Simulation summary

HSE06 on r2SCAN geometries run on non-crystalline In–Ga–Zn oxide with [In]:[Ga]:[Zn] = 4:1:1, In atom (bonded to 5 O; to 6 O without the defect; 2.30 Å from the defect) at an O vacancy (charge +2; the missing O was bonded to 2 In and 1 Zn; nearest metals In at 2.3 Å, Zn at 2.4 Å, In at 2.6 Å, Zn at 2.9 Å and In at 3.1 Å) (remark: such values missed their lab check, which had only other elements; a learned potential made the glass; the sign means little, as η is near 1) finished: ¹¹⁵In C_Q = 407 MHz
LAK on r2SCAN geometries run on non-crystalline In–Ga–Zn oxide with [In]:[Ga]:[Zn] = 3:1:2, In atom (bonded to 6 O; 3.84 Å from the defect) at an O vacancy with one H 2.8 Å away (charge -1; as H on metal; the missing O was bonded to 2 In, 1 Ga and 1 Zn; the metals nearest to the vacant site are In at 1.5 Å, In at 2.1 Å, Zn at 2.2 Å, Ga at 2.2 Å and Ga at 3.4 Å) (remark: such values missed their lab check, which had only other elements; a learned potential made the glass; metals trap two of the electrons, and in HSE06 such forms are almost never as stable as charge +1) finished: ¹¹⁵In C_Q = 198 MHz
HSE06 on r2SCAN geometries run on amorphous In-Ga-O with In:Ga = 1:1, In atom (bonded to 5 O and 1 H; to 5 O without the defect; 2.29 Å from the defect) at interstitial H (charge -1; as H on metal; nearest metals Ga at 1.5 Å, In at 2.3 Å, Ga at 3.2 Å, In at 3.3 Å and Ga at 3.3 Å) (remark: such values missed their lab check, which had only other elements; a learned potential made the glass; usually not the lowest form at this charge) finished: ¹¹⁵In C_Q = -305 MHz
LAK on r2SCAN geometries run on non-crystalline In–Ga–Zn oxide with [In]:[Ga]:[Zn] = 3:2:1, In atom (bonded to 6 O; to 5 O without the defect; 2.41 Å from the defect) at an O vacancy (charge +2; the missing O was bonded to 1 In and 2 Ga; nearest metals Ga at 1.7 Å, In at 2.4 Å, Ga at 2.9 Å, Ga at 3.0 Å and In at 3.4 Å) (remark: such values missed their lab check, which had only other elements; a learned potential made the glass; includes a lasting rearrangement of the glass) finished: ¹¹⁵In C_Q = -148 MHz
LAK on r2SCAN geometries run on amorphous In-Ga-O with In:Ga = 2:1, In atom (bonded to 5 O; to 4 O without the defect; 3.71 Å from the defect) at an O vacancy with one H 2.6 Å away (charge -1; as H on metal; the missing O was bonded to 2 In and 1 Ga; the metals nearest to the vacant site are In at 1.4 Å, In at 1.9 Å, Ga at 2.2 Å, In at 3.4 Å and In at 3.4 Å) (remark: such values missed their lab check, which had only other elements; a learned potential made the glass; metals trap two of the electrons, and in HSE06 such forms are almost never as stable as charge +1) finished: ¹¹⁵In C_Q = 223 MHz
LAK on r2SCAN geometries run on amorphous In-Zn oxide (In:Zn = 2:1), In atom (bonded to 5 O and 1 H; to 6 O without the defect; 2.27 Å from the defect) at an O vacancy holding one H (charge +1; as H on metal; the missing O was bonded to 4 In; nearest metals In at 1.9 Å, In at 2.4 Å, In at 2.4 Å, In at 2.8 Å and Zn at 3.5 Å) (remark: such values missed their lab check, which had only other elements; a learned potential made the glass) finished: ¹¹⁵In C_Q = 264 MHz
DFT-r2SCAN run on amorphous In-Ga-O with In:Ga = 1:2, In atom (bonded to 5 O; 3.13 Å from the defect) at an O vacancy (charge +2; the missing O was bonded to 3 Ga; nearest metals Ga at 1.8 Å, Ga at 2.1 Å, Ga at 2.8 Å, In at 3.1 Å and Ga at 3.5 Å) (remark: such values missed their lab check, which had only other elements; a learned potential made the glass) finished: ¹¹⁵In C_Q = 341 MHz, asymmetry parameter η of the electric field gradient tensor = 0.77
LAK on r2SCAN geometries run on non-crystalline In–Ga–Zn oxide with [In]:[Ga]:[Zn] = 4:2:3, In atom (bonded to 4 O; 3.45 Å from the defect) at an O vacancy (charge +2; the missing O was bonded to 2 In, 1 Ga and 1 Zn; nearest metals In at 2.1 Å, Zn at 2.3 Å, Ga at 2.5 Å, In at 2.7 Å and In at 3.4 Å) (remark: such values missed their lab check, which had only other elements; a learned potential made the glass) finished: ¹¹⁵In C_Q = -116 MHz
DFT-r2SCAN run on amorphous In-Zn-O with In:Zn = 5:1, In atom (bonded to 5 O; to 6 O without the defect; 3.20 Å from the defect) at interstitial H (charge -1; as a hydroxyl; nearest metals Zn at 2.4 Å, In at 2.6 Å, In at 2.9 Å, In at 3.0 Å and In at 3.0 Å) (remark: such values missed their lab check, which had only other elements; a learned potential made the glass; the structure isn't a minimum in HSE06; it may ionize in a larger cell; metals trap two of the electrons, and in HSE06 such forms are almost never as stable as charge +1; includes a lasting rearrangement of the glass) finished: ¹¹⁵In C_Q = 196 MHz, asymmetry parameter η of the electric field gradient tensor = 0.36
DFT-r2SCAN run on amorphous In-Zn-O with In:Zn = 1:2, In atom (neighbours O at 2.03, 2.06, 2.10, 2.17 and 2.36 Å; nearest metal Zn at 3.00 Å; 1.95 Å from the defect) at an O vacancy (charge +2; the missing O was bonded to 2 In and 2 Zn; nearest metals Zn at 1.9 Å, In at 1.9 Å, Zn at 2.0 Å, In at 2.5 Å and Zn at 3.0 Å) (remark: such values missed their lab check, which had only other elements; a learned potential made the glass) finished: ¹¹⁵In C_Q = 256 MHz, asymmetry parameter η of the electric field gradient tensor = 0.82
LAK on r2SCAN geometries run on amorphous In2O3, In atom (bonded to 6 O at 2.14 to 2.32 Å), defect-free, quenched sample 5 (remark: such values missed their lab check, which had only other elements; a learned potential made the glass) finished: ¹¹⁵In C_Q = 72 MHz
LAK on r2SCAN geometries run on non-crystalline In–Ga–Zn oxide with [In]:[Ga]:[Zn] = 3:1:1, In atom (bonded to 5 O; to 6 O without the defect; 2.24 Å from the defect) at an O vacancy with one H 2.9 Å away (charge -1; as H on metal; the missing O was bonded to 2 In, 1 Ga and 1 Zn; the metals nearest to the vacant site are Ga at 1.4 Å, In at 2.0 Å, In at 2.2 Å, Zn at 2.4 Å and Ga at 3.2 Å) (remark: such values missed their lab check, which had only other elements; a learned potential made the glass; the structure isn't a minimum in HSE06; it may ionize in a larger cell; metals trap two of the electrons, and in HSE06 such forms are almost never as stable as charge +1) finished: ¹¹⁵In C_Q = -229 MHz
LAK on r2SCAN geometries run on non-crystalline In–Ga–Zn oxide with [In]:[Ga]:[Zn] = 5:1:3, In atom (bonded to 5 O; 3.83 Å from the defect) at interstitial H (charge +1; as a hydroxyl; nearest metals Zn at 2.4 Å, Zn at 2.5 Å, Zn at 2.5 Å, In at 2.6 Å and In at 2.7 Å) (remark: such values missed their lab check, which had only other elements; a learned potential made the glass; the structure isn't a minimum in HSE06; includes a lasting rearrangement of the glass; the sign means little, as η is near 1) finished: ¹¹⁵In C_Q = -267 MHz
LAK on r2SCAN geometries run on amorphous In-Zn-O with In:Zn = 1:3, In atom (with a share of the trapped electrons; neighbours O at 2.11, 2.31, 2.34 and 2.34 Å; nearest metal Zn at 2.61 Å; 2.2 Å from the defect) at an O vacancy holding one H (charge -1; as H on metal; the missing O was bonded to 1 In and 3 Zn; nearest metals Zn at 1.9 Å, Zn at 2.1 Å, Zn at 2.1 Å, In at 2.2 Å and Zn at 3.1 Å) (remark: such values missed their lab check, which had only other elements; a learned potential made the glass; it may ionize in a larger cell; metals trap two of the electrons, and in HSE06 such forms are almost never as stable as charge +1) finished: ¹¹⁵In C_Q = -259 MHz, asymmetry parameter η of the electric field gradient tensor = 0.34
DFT-r2SCAN run on amorphous In-Ga-Zn oxide (In:Ga:Zn = 2:3:1), In atom (bonded to 5 O; to 6 O without the defect; 3.68 Å from the defect) at interstitial H (charge -1; as a hydroxyl; nearest metals Ga at 2.1 Å, Ga at 2.3 Å, In at 2.4 Å, Zn at 2.7 Å and Zn at 3.2 Å) (remark: such values missed their lab check, which had only other elements; a learned potential made the glass; the structure isn't a minimum in HSE06; metals trap two of the electrons, and in HSE06 such forms are almost never as stable as charge +1; the sign means little, as η is near 1) finished: ¹¹⁵In C_Q = 265 MHz, asymmetry parameter η of the electric field gradient tensor = 0.92
HSE06 on r2SCAN geometries run on non-crystalline In–Ga–Zn oxide with [In]:[Ga]:[Zn] = 2:1:2, In atom (bonded to 6 O; 3.78 Å from the defect) at an O vacancy holding one H (charge -1; as H on metal; the missing O was bonded to 3 In and 1 Ga; nearest metals Ga at 1.8 Å, In at 2.2 Å, In at 2.4 Å, In at 2.5 Å and Ga at 3.4 Å) (remark: such values missed their lab check, which had only other elements; a learned potential made the glass; it may ionize in a larger cell; metals trap two of the electrons, and in HSE06 such forms are almost never as stable as charge +1) finished: ¹¹⁵In C_Q = -278 MHz
DFT-r2SCAN run on amorphous In-Ga-O with In:Ga = 3:1, In atom (bonded to 5 O and 1 H; to 5 O without the defect; 1.89 Å from the defect) at an O vacancy with one H 3.2 Å away (charge -1; as H on metal; the missing O was bonded to 4 In; the metals nearest to the vacant site are In at 1.8 Å, In at 1.8 Å, In at 2.4 Å, In at 3.8 Å and In at 3.8 Å) (remark: such values missed their lab check, which had only other elements; a learned potential made the glass; metals trap two of the electrons, and in HSE06 such forms are almost never as stable as charge +1) finished: ¹¹⁵In C_Q = -191 MHz, asymmetry parameter η of the electric field gradient tensor = 0.88
HSE06 on r2SCAN geometries run on amorphous In-Zn-O with In:Zn = 1:1, In atom (with a share of the trapped electrons; neighbours O at 2.13, 2.17, 2.19 and 2.45 Å; nearest metal Zn at 2.73 Å; 1.84 Å from the defect) at an O vacancy (charge 0; the missing O was bonded to 2 In and 2 Zn; nearest metals Zn at 1.7 Å, In at 1.8 Å, In at 2.1 Å, Zn at 2.3 Å and Zn at 3.0 Å) (remark: such values missed their lab check, which had only other elements; a learned potential made the glass) finished: ¹¹⁵In C_Q = -290 MHz, asymmetry parameter η of the electric field gradient tensor = 0.32
HSE06 on r2SCAN geometries run on amorphous In-Zn-O with In:Zn = 1:5, In atom (bonded to 5 O; 2.05 Å from the defect) at an O vacancy (charge +2; the missing O was bonded to 1 In and 2 Zn; nearest metals In at 2.1 Å, Zn at 2.3 Å, Zn at 2.4 Å, Zn at 3.1 Å and Zn at 3.1 Å) (remark: such values missed their lab check, which had only other elements; a learned potential made the glass) finished: ¹¹⁵In C_Q = 254 MHz
DFT-r2SCAN run on non-crystalline In–Ga–Zn oxide with [In]:[Ga]:[Zn] = 10:1:1, In atom (neighbours O at 2.08, 2.12, 2.13 and 2.25 Å; H at 1.76 Å; nearest metal In at 3.14 Å; 1.76 Å from the defect) at an O vacancy holding one H (charge +1; as H on metal; the missing O was bonded to 2 In and 1 Ga; nearest metals In at 1.8 Å, In at 2.2 Å, Ga at 2.8 Å, In at 3.2 Å and In at 3.6 Å) (remark: such values missed their lab check, which had only other elements; a learned potential made the glass) finished: ¹¹⁵In C_Q = -281 MHz, asymmetry parameter η of the electric field gradient tensor = 0.64
LAK on r2SCAN geometries run on non-crystalline In–Ga–Zn oxide with [In]:[Ga]:[Zn] = 5:1:6, In atom (bonded to 5 O at 2.06 to 2.19 Å), quenched, defect-free, sample ID 5 (remark: such values missed their lab check, which had only other elements; a learned potential made the glass) finished: ¹¹⁵In C_Q = 281 MHz
LAK on r2SCAN geometries run on non-crystalline In–Ga–Zn oxide with [In]:[Ga]:[Zn] = 2:1:1, In atom (bonded to 5 O; to 6 O without the defect; 2.35 Å from the defect) at an O vacancy (charge 0; the missing O was bonded to 2 In, 1 Ga and 1 Zn; nearest metals Ga at 2.2 Å, Zn at 2.2 Å, In at 2.3 Å, In at 2.6 Å and In at 3.0 Å) (remark: such values missed their lab check, which had only other elements; a learned potential made the glass; includes a lasting rearrangement of the glass) finished: ¹¹⁵In C_Q = 161 MHz